Calculated properties

Ba2Si5N8 (space group Pmn21) by r2SCAN → hole effective mass along the a axis 0.78 mₑ, hole effective mass along b 11 mₑ, c-axis hole effective mass 12 mₑ
C5H6BrNO4S (space group P21/c) by r²SCAN+rVV10 → formation energy per atom -0.26 eV atom⁻¹
Mn2Cm3Sb3O14 (space group R-3m) by r²SCAN+U → formation energy per atom -2.51 eV atom⁻¹
CuPdSn2Y (space group I-4m2) by r2SCAN → principal EFG component Vzz at the Sn site 8.56 ×10²¹ V/m², asymmetry parameter of the electric field gradient at Sn 0.27
Li2CaZrS4 (space group P2/m) by r²SCAN with spin–orbit coupling → valence-band spin splitting 0.00 meV, VB spin-splitting coefficient α 0.00 eV Å, conduction band spin-splitting energy 0.00 meV, conduction-band spin-splitting constant α 0.00 eV Å
C9H14F6N3P (space group P-1) by r²SCAN+rVV10 → C 2p electron count per atom (filled states) 2.8, C 2p-band center vs. VBM (occupied states) -4.79 eV, H 1s electron count per atom (filled states) 0.6, H 1s-band center vs. VBM (occupied states) -5.02 eV, P 3p electron count per atom (filled states) 0.8, P 3p-band center vs. VBM (occupied states) -7.61 eV
Cl6K2Po (space group P21/c) by r²SCAN+rVV10 → principal EFG component Vzz at the K site -0.52 ×10²¹ V/m², asymmetry parameter of the electric field gradient at K 0.63, size of the K NMR quadrupolar coupling CQ 0.758 MHz, highest ν_NQR(K) 0.404 MHz, principal EFG component Vzz at the Po site -3.99 ×10²¹ V/m², asymmetry parameter of the electric field gradient at Po 0.21
SrCa3Mg8 (space group R3m) by r2SCAN → DOS(EF) 0.65 per eV per atom
LaRhTe (space group P3m1) by r2SCAN → CIE L* 71, CIE a* 4, CIELAB b* (+ yellow, − blue) 5, C* (CIELAB color) 7
CrNa3Rh2Se6 (space group C2/m) by r²SCAN shifted to the HSE06 gap → refractive index n (λ → ∞) 3.09, ε∞ 9.56, refractive index at 589 nm 4.37, birefringence Δn at long wavelengths 0.518, optical birefringence at 589 nm 1.163, direct absorption onset at α = 1 μm⁻¹ 1.94 eV
ScH2Br3 (space group P63/mmc) by r²SCAN+rVV10 → electron mass m* in the basal (ab) plane 2.7 mₑ, electron mass parallel to the c-axis 0.54 mₑ
CaAl2S4 (space group Fddd) by r²SCAN shifted to the HSE06 gap → direct absorption onset at α = 1 μm⁻¹ 5.12 eV, calculated E_onset − Eg 0.54 eV, direct absorption onset at α = 10 μm⁻¹ 5.58 eV, direct absorption coefficient at 589 nm 0.00 per μm, ideal solar cell efficiency η (thickness L = 0.5 μm, direct absorption) 0.0 %
Cu4FePt7 (space group C2/m) by r2SCAN → mean Fe Bader volume 9.6 Å3, mean Pt Bader volume 16.7 Å3, mean Cu Bader volume 10.3 Å3
Hf3ZrCo2 (space group Fmm2) by r2SCAN → calculated bandgap energy 0.00 eV
Au5Pd2Y (space group Pbam) by r2SCAN → DOS(EF) 0.26 per eV per atom
Co4Ir5Ta4 (space group I4/m) by r2SCAN → unsigned on-site spin magnetic moment (Co, w/ SOC) 1.71 μ_B, spin contribution to the total magnetic moment with SOC 6.21 μB per formula unit